Formula, System, Method, Remark, Activation barrier [eV], Reverse barrier (from the adsorbed products) [eV]
amorphous SiO₂ with a surface OH density of 4.1 nm⁻², "reaction O-H* + O-As(NMe2)2* → (O)2As(NMe2)* + HNMe2 (later ligand exchange; following O-H* + As(NMe2)3 → O-As(NMe2)2* + HNMe2; the grafted As is bonded to one O of the surface), 1.45 nm² supercell", rev-vdW-DF2//r²SCAN+rVV10, r2SCAN+rVV10 missed its lab check on barriers; a lower path may exist; one patch of a glass that a learned potential made; the saddle covers only part of the step, 0.87, 0.59